Computed values

- palladium silicide (Pd2Si) in P-62m, hexagonal, Ge_Pd, most stable of the symmetry-inequivalent sites, chemical-potential limits from the pure elements or the onset of spontaneous vacancies, other compounds neglected: r²SCAN (remark: not checked against measurements) solution energy (Pd-rich, Ge from bulk Ge) 2.05 eV, solution energy (Si-rich, Ge from bulk Ge) 1.01 eV
- NbC in Fm-3m, N trapped at a vacancy of Nb, N next to 5 Nb, host C displaced off the lattice sites, including the vacancy's formation, N taken from NH3 with release of H2, removed Nb referred to the pure element: r²SCAN (remark: not checked against measurements; the defect's cell may have distorted, which slightly raises its energy) solution energy (without zero-point energy) 5.52 eV, solution energy (with zero-point energy) 5.08 eV
- niobium disilicide (NbSi2) in P6222, hexagonal, phosphorus trapped by the niobium vacancy, P in a Nb vacancy surrounded by 4 Nb and 9 Si, Si host atoms displaced from ideal sites, vacancy creation included, P supplied from P2 gas, removed Nb to pure Nb: PBEsol on rescaled r2SCAN geometries (remark: not checked against measurements) solution energy (without zero-point energy) 2.98 eV, solution energy (with zero-point energy from r2SCAN) 3.01 eV
- zirconium nitride (ZrN) in Fm-3m, cubic, phosphorus trapped by the zirconium vacancy, P adjacent to 1 N, relative to the defect-free crystal and gas-phase P2, pure Zr as reservoir for the removed Zr: RPBE on rescaled r2SCAN geometries (remark: not checked against measurements) solution energy (without zero-point energy) 4.73 eV, solution energy (with zero-point energy from r2SCAN) 4.77 eV
- PtAl2 in Fm-3m, interstitial I, most stable site, I takes a site of Pt and pushes that atom out, I next to 8 Al and 1 Pt, host Pt displaced off the lattice sites, I taken from HI with release of H2: PBEsol on rescaled r2SCAN geometries (remark: not checked against measurements; the lowest interstitial has a host atom off its site, which may take a high barrier to reach; in the undisturbed crystal it would dissolve less, bind to vacancies much more strongly and perhaps move faster) solution energy (without zero-point energy) 1.85 eV, solution energy (with zero-point energy from r2SCAN) 1.86 eV
- dinickel silicide (Ni2Si) in Pnma, orthorhombic, Ru_Ni, most stable of the symmetry-inequivalent sites, chemical-potential limits from the pure elements or the onset of spontaneous vacancies, other compounds neglected: r²SCAN (remark: not checked against measurements) solution energy (Ni-rich, Ru from bulk Ru) 0.07 eV, solution energy (Si-rich, Ru from bulk Ru) -0.72 eV
- ditungsten carbide (W2C) in P-31m, trigonal, Ge_C, most stable of the symmetry-inequivalent sites: RPBE on r2SCAN geometries (remark: not checked against measurements) solution energy (against bulk Ge and diamond) 4.70 eV
- TaC in Fm-3m, interstitial V: PBEsol on r2SCAN geometries (remark: not checked against measurements) solution energy (against bulk V) 7.80 eV
- Rh atom inserted into amorphous Ta3N5, -1 charge state, Fermi level at the middle of the gap, averaged over supercells using the most stable site in each: r2SCAN+rVV10 on r2SCAN geometries (remark: not checked against measurements; a learned potential made the glass; charge or spin leaves the guest in some cells) solution energy (against bulk Rh) 0.65 eV, solution energy (against a free Rh atom) -5.14 eV
- Sc2O3 glass, one Ne atom, energetically preferred site in one glass model, centered 2.47 Å from the nearest atom of the unperturbed network, closest approach Ne–O at 2.54 Å: PBE0-D3(BJ) on r2SCAN+rVV10 geometries (remark: not checked against measurements; a learned potential made the glass) solution energy (from the free gas, negative if bound) 0.52 eV
- molybdenum monocarbide (MoC) in P-6m2, hexagonal, Bi_Mo, Δμi ≤ 0 and vacancy E_f ≥ 0 as the only bounds on the rich limits, no limits from other compounds: optB86b-vdW on r2SCAN geometries (remark: not checked against measurements) solution energy (Mo-rich, Bi from bulk Bi) 7.57 eV, solution energy (C-rich, Bi from bulk Bi) 7.12 eV
- iridium oxide (IrO2) in P42/mnm, tetragonal, N_i, lowest-energy site, kick-out configuration with N on the O site, N coordinated by 1 O, host O displaced from lattice sites, N referenced to N2 gas: RPBE on rescaled r2SCAN geometries (remark: not checked against measurements) solution energy (without zero-point energy) 4.18 eV, solution energy (with zero-point energy from r2SCAN) 4.24 eV